1. 2H β-GaSe: AMSET without the carriers' screening of phonons (r²SCAN's bands fitted to HSE06's, with spin-orbit coupling) electron mobility at 600 K (AMSET) 57 cm² V⁻¹ s⁻¹, (S²σ)_max (n-type, T = 600 K, AMSET) 46.7 μW/(cm K²), AMSET-predicted Seebeck coefficient α at 600 K for 10¹⁹ cm⁻³ electron doping -448 μV/K, peak n-type ZT at 600 K with an assumed lattice thermal conductivity 1.47, electron mobility μe at 600 K along the second-highest-mobility axis (AMSET) 61 cm² V⁻¹ s⁻¹, polar optical phonon scattering rate of electrons in the pure crystal at 600 K 75.1 per ps
2. orthorhombic Sc2TeS2 (space group Immm): AMSET without the carriers' screening of phonons (r²SCAN's bands fitted to HSE06's, with spin-orbit coupling) electron mobility at 600 K (AMSET) 16 cm² V⁻¹ s⁻¹, (S²σ)_max (n-type, T = 600 K, AMSET) 12.2 μW/(cm K²), AMSET-predicted Seebeck coefficient α at 600 K for 10¹⁹ cm⁻³ electron doping -376 μV/K, peak n-type ZT at 600 K with an assumed lattice thermal conductivity 0.40, electron mobility μe at 600 K along the second-highest-mobility axis (AMSET) 16 cm² V⁻¹ s⁻¹, polar optical phonon scattering rate of electrons in the pure crystal at 600 K 161.9 per ps
3. alpha-CuGaO2: AMSET without the carriers' screening of phonons (r²SCAN's bands fitted to HSE06's, with spin-orbit coupling) electron mobility at 600 K (AMSET) 34 cm² V⁻¹ s⁻¹, (S²σ)_max (n-type, T = 600 K, AMSET) 3.8 μW/(cm K²), AMSET-predicted Seebeck coefficient α at 600 K for 10¹⁹ cm⁻³ electron doping -263 μV/K, peak n-type ZT at 600 K with an assumed lattice thermal conductivity 0.19, electron mobility μe at 600 K along the second-highest-mobility axis (AMSET) 31 cm² V⁻¹ s⁻¹, polar optical phonon scattering rate of electrons in the pure crystal at 600 K 98.7 per ps
4. tetragonal CdBeSe2 (space group I-42d), temperature: 600, bands: hse06, carriers: electrons, doping: 19: AMSET without the carriers' screening of phonons (r²SCAN's bands fitted to HSE06's, with spin-orbit coupling) electron mobility at 600 K (AMSET) 82 cm² V⁻¹ s⁻¹, electron mobility μe at 600 K along the second-highest-mobility axis (AMSET) 84 cm² V⁻¹ s⁻¹, POP share of the total electron scattering rate at 600 K (pure crystal) 97 %, polar optical phonon scattering rate of electrons in the pure crystal at 600 K 99.0 per ps, electron mobility at n = 10¹⁹ cm⁻³ and 600 K (AMSET) 63 cm² V⁻¹ s⁻¹, electrical conductivity σ calculated with AMSET for 10¹⁹ cm⁻³ electron doping at 600 K 102 S/cm
5. rhombohedral CaBi2Te4 (space group R-3m): AMSET without the carriers' screening of phonons (r²SCAN's bands fitted to HSE06's, with spin-orbit coupling) electron mobility at 600 K (AMSET) 114 cm² V⁻¹ s⁻¹, (S²σ)_max (n-type, T = 600 K, AMSET) 3.6 μW/(cm K²), AMSET-predicted Seebeck coefficient α at 600 K for 10¹⁹ cm⁻³ electron doping -141 μV/K, peak n-type ZT at 600 K with an assumed lattice thermal conductivity 0.17, electron mobility μe at 600 K along the second-highest-mobility axis (AMSET) 164 cm² V⁻¹ s⁻¹, polar optical phonon scattering rate of electrons in the pure crystal at 600 K 96.4 per ps
6. tetragonal Ag2MgSnSe4 (space group P-42m): AMSET without the carriers' screening of phonons (r²SCAN's bands fitted to HSE06's, with spin-orbit coupling) electron mobility at 600 K (AMSET) 121 cm² V⁻¹ s⁻¹, (S²σ)_max (n-type, T = 600 K, AMSET) 10.3 μW/(cm K²), AMSET-predicted Seebeck coefficient α at 600 K for 10¹⁹ cm⁻³ electron doping -241 μV/K, peak n-type ZT at 600 K with an assumed lattice thermal conductivity 0.45, electron mobility μe at 600 K along the second-highest-mobility axis (AMSET) 124 cm² V⁻¹ s⁻¹, polar optical phonon scattering rate of electrons in the pure crystal at 600 K 62.5 per ps
7. zinc-blende BeTe, temperature: 600, bands: hse06, carriers: electrons, doping: 19: AMSET without the carriers' screening of phonons (r²SCAN's bands fitted to HSE06's, with spin-orbit coupling) electron mobility at 600 K (AMSET) 116 cm² V⁻¹ s⁻¹, electron mobility μe at 600 K along the second-highest-mobility axis (AMSET) 116 cm² V⁻¹ s⁻¹, POP share of the total electron scattering rate at 600 K (pure crystal) 73 %, polar optical phonon scattering rate of electrons in the pure crystal at 600 K 28.9 per ps, electron mobility at n = 10¹⁹ cm⁻³ and 600 K (AMSET) 62 cm² V⁻¹ s⁻¹, electrical conductivity σ calculated with AMSET for 10¹⁹ cm⁻³ electron doping at 600 K 100 S/cm
8. Al2GeS (space group I-42d): AMSET without the carriers' screening of phonons (r²SCAN's bands fitted to HSE06's, with spin-orbit coupling) electron mobility at 600 K (AMSET) 76 cm² V⁻¹ s⁻¹, (S²σ)_max (n-type, T = 600 K, AMSET) 18.9 μW/(cm K²), AMSET-predicted Seebeck coefficient α at 600 K for 10¹⁹ cm⁻³ electron doping -322 μV/K, peak n-type ZT at 600 K with an assumed lattice thermal conductivity 0.63, electron mobility μe at 600 K along the second-highest-mobility axis (AMSET) 70 cm² V⁻¹ s⁻¹, polar optical phonon scattering rate of electrons in the pure crystal at 600 K 53.8 per ps
9. tetragonal KInTe2 (space group I4/mcm): AMSET without the carriers' screening of phonons (r²SCAN's bands fitted to HSE06's, with spin-orbit coupling) electron mobility at 600 K (AMSET) 37 cm² V⁻¹ s⁻¹, (S²σ)_max (n-type, T = 600 K, AMSET) 7.9 μW/(cm K²), AMSET-predicted Seebeck coefficient α at 600 K for 10¹⁹ cm⁻³ electron doping -273 μV/K, peak n-type ZT at 600 K with an assumed lattice thermal conductivity 0.31, electron mobility μe at 600 K along the second-highest-mobility axis (AMSET) 33 cm² V⁻¹ s⁻¹, polar optical phonon scattering rate of electrons in the pure crystal at 600 K 143.7 per ps
10. tetragonal BeAs2 (space group I4122): AMSET without the carriers' screening of phonons (r²SCAN's bands fitted to HSE06's, with spin-orbit coupling) electron mobility at 600 K (AMSET) 141 cm² V⁻¹ s⁻¹, (S²σ)_max (n-type, T = 600 K, AMSET) 159.0 μW/(cm K²), AMSET-predicted Seebeck coefficient α at 600 K for 10¹⁹ cm⁻³ electron doping -486 μV/K, peak n-type ZT at 600 K with an assumed lattice thermal conductivity 3.08, electron mobility μe at 600 K along the second-highest-mobility axis (AMSET) 163 cm² V⁻¹ s⁻¹, polar optical phonon scattering rate of electrons in the pure crystal at 600 K 26.8 per ps
11. BiZn2VO6 (space group P-1): AMSET without the carriers' screening of phonons (r²SCAN's bands fitted to HSE06's, with spin-orbit coupling) electron mobility at 600 K (AMSET) 0.0 cm² V⁻¹ s⁻¹, (S²σ)_max (n-type, T = 600 K, AMSET) 1.7 μW/(cm K²), AMSET-predicted Seebeck coefficient α at 600 K for 10¹⁹ cm⁻³ electron doping -562 μV/K, peak n-type ZT at 600 K with an assumed lattice thermal conductivity 0.10, electron mobility μe at 600 K along the second-highest-mobility axis (AMSET) 0.0 cm² V⁻¹ s⁻¹, polar optical phonon scattering rate of electrons in the pure crystal at 600 K 751.8 per ps
12. tetragonal ordered ZnTe0.5S0.5 (space group I-42d), temperature: 600, bands: hse06, carriers: electrons, doping: 19: AMSET without the carriers' screening of phonons (r²SCAN's bands fitted to HSE06's, with spin-orbit coupling) electron mobility at 600 K (AMSET) 143 cm² V⁻¹ s⁻¹, electron mobility μe at 600 K along the second-highest-mobility axis (AMSET) 138 cm² V⁻¹ s⁻¹, POP share of the total electron scattering rate at 600 K (pure crystal) 95 %, polar optical phonon scattering rate of electrons in the pure crystal at 600 K 68.0 per ps, electron mobility at n = 10¹⁹ cm⁻³ and 600 K (AMSET) 104 cm² V⁻¹ s⁻¹, electrical conductivity σ calculated with AMSET for 10¹⁹ cm⁻³ electron doping at 600 K 166 S/cm
13. SrCu2GeSe4 (space group Ama2): AMSET without the carriers' screening of phonons (r²SCAN's bands fitted to HSE06's, with spin-orbit coupling) electron mobility at 600 K (AMSET) 18 cm² V⁻¹ s⁻¹, (S²σ)_max (n-type, T = 600 K, AMSET) 9.3 μW/(cm K²), AMSET-predicted Seebeck coefficient α at 600 K for 10¹⁹ cm⁻³ electron doping -381 μV/K, peak n-type ZT at 600 K with an assumed lattice thermal conductivity 0.42, electron mobility μe at 600 K along the second-highest-mobility axis (AMSET) 22 cm² V⁻¹ s⁻¹, polar optical phonon scattering rate of electrons in the pure crystal at 600 K 150.6 per ps
14. CdZn4Te5 (space group I-4), temperature: 600, bands: hse06, carriers: electrons, doping: 19: AMSET without the carriers' screening of phonons (r²SCAN's bands fitted to HSE06's, with spin-orbit coupling) electron mobility at 600 K (AMSET) 244 cm² V⁻¹ s⁻¹, electron mobility μe at 600 K along the second-highest-mobility axis (AMSET) 244 cm² V⁻¹ s⁻¹, POP share of the total electron scattering rate at 600 K (pure crystal) 95 %, polar optical phonon scattering rate of electrons in the pure crystal at 600 K 54.2 per ps, electron mobility at n = 10¹⁹ cm⁻³ and 600 K (AMSET) 173 cm² V⁻¹ s⁻¹, electrical conductivity σ calculated with AMSET for 10¹⁹ cm⁻³ electron doping at 600 K 277 S/cm
15. monoclinic Cu2HgSiSe2S2 (space group C2), temperature: 600, carriers: electrons, doping: 19: AMSET, without screening, in r²SCAN with spin-orbit coupling electron mobility at 600 K (AMSET) 128 cm² V⁻¹ s⁻¹, AMSET-predicted Seebeck coefficient α at 600 K for 10¹⁹ cm⁻³ electron doping -162 μV/K, (S²σ)_max (n-type, T = 600 K, AMSET) 4.1 μW/(cm K²)
16. ZnSc2Se4 spinel: AMSET without the carriers' screening of phonons (r²SCAN's bands fitted to HSE06's, with spin-orbit coupling) electron mobility at 600 K (AMSET) 51 cm² V⁻¹ s⁻¹, (S²σ)_max (n-type, T = 600 K, AMSET) 4.0 μW/(cm K²), AMSET-predicted Seebeck coefficient α at 600 K for 10¹⁹ cm⁻³ electron doping -216 μV/K, peak n-type ZT at 600 K with an assumed lattice thermal conductivity 0.19, electron mobility μe at 600 K along the second-highest-mobility axis (AMSET) 51 cm² V⁻¹ s⁻¹, polar optical phonon scattering rate of electrons in the pure crystal at 600 K 119.3 per ps
17. Li2MgHfS4 (space group C2/m), temperature: 600, bands: hse06, carriers: electrons, doping: 19: AMSET without the carriers' screening of phonons (r²SCAN's bands fitted to HSE06's, with spin-orbit coupling) electron mobility at 600 K (AMSET) 9 cm² V⁻¹ s⁻¹, electron mobility μe at 600 K along the second-highest-mobility axis (AMSET) 5 cm² V⁻¹ s⁻¹, POP share of the total electron scattering rate at 600 K (pure crystal) 97 %, polar optical phonon scattering rate of electrons in the pure crystal at 600 K 331.1 per ps, electron mobility at n = 10¹⁹ cm⁻³ and 600 K (AMSET) 9 cm² V⁻¹ s⁻¹, electrical conductivity σ calculated with AMSET for 10¹⁹ cm⁻³ electron doping at 600 K 14 S/cm
18. tetragonal ordered Mg0.2Zn0.8Se (space group I-4), temperature: 600, bands: hse06, carriers: electrons, doping: 19: AMSET without the carriers' screening of phonons (r²SCAN's bands fitted to HSE06's, with spin-orbit coupling) electron mobility at 600 K (AMSET) 118 cm² V⁻¹ s⁻¹, electron mobility μe at 600 K along the second-highest-mobility axis (AMSET) 119 cm² V⁻¹ s⁻¹, POP share of the total electron scattering rate at 600 K (pure crystal) 97 %, polar optical phonon scattering rate of electrons in the pure crystal at 600 K 87.9 per ps, electron mobility at n = 10¹⁹ cm⁻³ and 600 K (AMSET) 89 cm² V⁻¹ s⁻¹, electrical conductivity σ calculated with AMSET for 10¹⁹ cm⁻³ electron doping at 600 K 143 S/cm
19. Cu3VSe4 (space group P-43m): AMSET without the carriers' screening of phonons (r²SCAN's bands fitted to HSE06's, with spin-orbit coupling) electron mobility at 600 K (AMSET) 10 cm² V⁻¹ s⁻¹, (S²σ)_max (n-type, T = 600 K, AMSET) 20.4 μW/(cm K²), AMSET-predicted Seebeck coefficient α at 600 K for 10¹⁹ cm⁻³ electron doping -580 μV/K, peak n-type ZT at 600 K with an assumed lattice thermal conductivity 0.83, electron mobility μe at 600 K along the second-highest-mobility axis (AMSET) 10 cm² V⁻¹ s⁻¹, polar optical phonon scattering rate of electrons in the pure crystal at 600 K 47.7 per ps
20. orthorhombic Cd2ZnS3 (space group Cmc21), temperature: 600, bands: hse06, carriers: electrons, doping: 19: AMSET without the carriers' screening of phonons (r²SCAN's bands fitted to HSE06's, with spin-orbit coupling) electron mobility at 600 K (AMSET) 79 cm² V⁻¹ s⁻¹, electron mobility μe at 600 K along the second-highest-mobility axis (AMSET) 80 cm² V⁻¹ s⁻¹, POP share of the total electron scattering rate at 600 K (pure crystal) 95 %, polar optical phonon scattering rate of electrons in the pure crystal at 600 K 104.8 per ps, electron mobility at n = 10¹⁹ cm⁻³ and 600 K (AMSET) 60 cm² V⁻¹ s⁻¹, electrical conductivity σ calculated with AMSET for 10¹⁹ cm⁻³ electron doping at 600 K 97 S/cm
21. tetragonal RbInTe2 (space group I4/mcm): AMSET without the carriers' screening of phonons (r²SCAN's bands fitted to HSE06's, with spin-orbit coupling) electron mobility at 600 K (AMSET) 33 cm² V⁻¹ s⁻¹, (S²σ)_max (n-type, T = 600 K, AMSET) 8.0 μW/(cm K²), AMSET-predicted Seebeck coefficient α at 600 K for 10¹⁹ cm⁻³ electron doping -288 μV/K, peak n-type ZT at 600 K with an assumed lattice thermal conductivity 0.33, electron mobility μe at 600 K along the second-highest-mobility axis (AMSET) 30 cm² V⁻¹ s⁻¹, polar optical phonon scattering rate of electrons in the pure crystal at 600 K 152.7 per ps
22. tetragonal Be2GeSiAs4 (space group I-4): AMSET without the carriers' screening of phonons (r²SCAN's bands fitted to HSE06's, with spin-orbit coupling) electron mobility at 600 K (AMSET) 257 cm² V⁻¹ s⁻¹, (S²σ)_max (n-type, T = 600 K, AMSET) 17.2 μW/(cm K²), AMSET-predicted Seebeck coefficient α at 600 K for 10¹⁹ cm⁻³ electron doping -266 μV/K, peak n-type ZT at 600 K with an assumed lattice thermal conductivity 0.72, electron mobility μe at 600 K along the second-highest-mobility axis (AMSET) 283 cm² V⁻¹ s⁻¹, polar optical phonon scattering rate of electrons in the pure crystal at 600 K 16.8 per ps
23. rhombohedral Bi2MgTe4 (space group R-3m): AMSET without the carriers' screening of phonons (r²SCAN's bands fitted to HSE06's, with spin-orbit coupling) electron mobility at 600 K (AMSET) 80 cm² V⁻¹ s⁻¹, (S²σ)_max (n-type, T = 600 K, AMSET) 6.6 μW/(cm K²), AMSET-predicted Seebeck coefficient α at 600 K for 10¹⁹ cm⁻³ electron doping -187 μV/K, peak n-type ZT at 600 K with an assumed lattice thermal conductivity 0.22, electron mobility μe at 600 K along the second-highest-mobility axis (AMSET) 116 cm² V⁻¹ s⁻¹, polar optical phonon scattering rate of electrons in the pure crystal at 600 K 98.0 per ps
24. Mg2GeSiN4 (space group Pc), temperature: 600, bands: hse06, carriers: electrons, doping: 19: AMSET without the carriers' screening of phonons (r²SCAN's bands fitted to HSE06's, with spin-orbit coupling) electron mobility at 600 K (AMSET) 72 cm² V⁻¹ s⁻¹, electron mobility μe at 600 K along the second-highest-mobility axis (AMSET) 73 cm² V⁻¹ s⁻¹, POP share of the total electron scattering rate at 600 K (pure crystal) 87 %, polar optical phonon scattering rate of electrons in the pure crystal at 600 K 64.5 per ps, electron mobility at n = 10¹⁹ cm⁻³ and 600 K (AMSET) 43 cm² V⁻¹ s⁻¹, electrical conductivity σ calculated with AMSET for 10¹⁹ cm⁻³ electron doping at 600 K 69 S/cm